Calculated properties

We ran DFT (PBE) on L10 AuCu (space group P4/mmm, no. 123) (at 6 GPa) and found that its change in volume is -3.786 %. We ran r2SCAN meta-GGA on ordered CoGe<sub>0.25</sub>Si<sub>0.75</sub> (space group R3, no. 146) (at 12 GPa) and found that its change in volume is -4.551 %. We ran DFT-LDA on Pb2HfZrO6 (space group P4/mmm) (at 8 GPa) and found that its change in volume is -3.844 %. We ran DFT (PBE) on ordered Ta<sub>0.5</sub>Nb<sub>0.5</sub>Co<sub>3</sub> (space group P4/mmm, no. 123) (at 12 GPa) and found that its change in volume is -4.375 %. We ran DFT (PBE) on Sr<sub>2</sub>ScS<sub>3</sub>F (space group I4mm, no. 107) (at 3 GPa) and found that its change in volume is -4.909 %. When AgCu<sub>4</sub>NiSn<sub>2</sub> (space group R3m, no. 160) (at 4 GPa) is calculated with DFT (PBEsol), the change in volume is -2.794 %. We ran DFT (PBEsol) on Zr2PbO3 (space group P-6m2) (at 3 GPa) and found that its change in volume is -3.378 %. We ran DFT (PBE) on Zr2Ti4NbN7 (space group R-3m) (at 3 GPa) and found that its change in volume is -1.091 %.